| formula | symmetry | functional | cell volume per atom [Å^3/atom] |
|---|---|---|---|
| AlB5P6 | Amm2 | GFN1-xTB (tight binding) | 17.6 |